Simulation summary

r²SCAN+rVV10 gives the (311) facet of L12 NbRh₃ (slab thickness = 3.5 Å) a surface energy of 3.20 J m-2. HSE06 predicts that a neutral Ca vacancy defect (8-fold site) in triclinic Ca₂AlGeAs (P1̄) (30-atom supercell, elemental reference states) (remark: doubtful: it includes the strain energy of another functional's geometry) has a ΔE_f of 3.39 eV. PET-OMAD-S+D3(BJ) (machine-learned potential) predicts that monoclinic In₂AlGa₃Te₅Se (Cm) has an incompressibility of 31 GPa. N12 predicts that the (100) facet of orthorhombic Cd₂HgS₃ (Cmc2₁) (slab thickness = 12.4 Å) has an ionisation energy of 5.71 eV.